First-principles data

Au₈Ti (I4/mmm), Pt substitutional on Au (next to 11 Au and 1 Ti), 1 in 24 by r²SCAN+SOC -> density of states N(E) averaged over approximately E_F ± 0.4 eV 0.639 states/eV per atom
InZn₃Ca₄ (I4/mmm) by N12 -> density of states N(E) averaged over approximately E_F ± 0.2 eV 0.603 states/eV per atom
MgZrTa2O8 (P2), N substituting for O (site 2 of 4), 1 in 16 by DFT-HSE06 -> calculated largest gap near E_F 2.397 eV, calculated electronic gap between occupied and empty levels 2.397 eV, total magnetization of the cell 1 μB
Ge₂Sb₂Se₅ (P3̄m1) by HSE06@PBE -> calculated minimum direct energy gap 0.454 eV
CaMg2Rh (Pnma), (010) surface, 7.8 Å film by DFT-PBEsol -> calculated E_gap 0.00 eV
InCuPt₂ (I4/mmm) by MS0 (remark: doubtful: it includes the strain energy of another functional's geometry) -> formation enthalpy -0.38 eV/atom
Sr2CoGe2O7 (P-421m), Sb substituting for Co, 1 in 4 by DFT-PBEsol -> total magnetization of the cell 8.074 μB, maximum spin magnetic moment on a single atom 2.320 μB
scheelite-type scandium vanadate, Cr substitutional on vanadium, 1 in 4 by HSE12s -> calculated electronic gap between occupied and empty levels 3.046 eV, total magnetization of the cell 1 μB, maximum spin magnetic moment on a single atom 0.944 μB
Co₂LaAs₂ (I4/mmm) by WC (remark: doubtful: it includes the strain energy of another functional's geometry) -> formation enthalpy -0.73 eV/atom
TiSn3S8 (R-3m), neutral Sn interstitial, 24-atom cell, from the pure elements by DFT-r2SCAN -> E_form -0.16 eV
Al₂NiTi, (001) film, about 12 Å thick (on the ordered crystal's own axes) by DFT-HSE06 -> density of states N(E) averaged over approximately E_F ± 0.2 eV 0.398 states/eV per atom
AlCuTi₄ (P4/mmm), neutral antisite Al on the Cu sublattice, 24-atom cell, from the pure elements by r²SCAN+rVV10 (remark: doubtful: it includes the strain energy of another functional's geometry) -> E_form -0.38 eV